DFT results

Fe$_{2}$O$_{5}$P (C2/c, #15) (600 K) was studied in r2SCAN+U, where its frequency below which heat is carried in 100 nm grains (50%) equals 98 cm-1 and its frequency below which heat is carried in 100 nm grains (90%) equals 277 cm-1.